Calculated properties

* CsZnI3 [Cmc21], under 3 GPa: DFT (r2SCAN) largest Zn–ligand distance in the first coordination shell 2.618 Å, volume strain εV -17.89 %
* InGa7Se6S2 [P3m1], -2% uniaxial deformation along [11-20]: rVV10 lowest optical phonon frequency at Γ (imaginary shown as negative) 12.19 cm-1
* Ag2HgGeTe4 [I-42m], +1.5% biaxial strain parallel to (100), zero out-of-plane strain: DFT (r2SCAN) (remark: without LO-TO splitting) highest optical phonon frequency at Γ 211 cm-1
* chalcopyrite magnesium germanium arsenide, under 2 GPa: PET-MAD-S 1.6+D3(BJ) (machine-learned potential) volume 23.6 Å³ per atom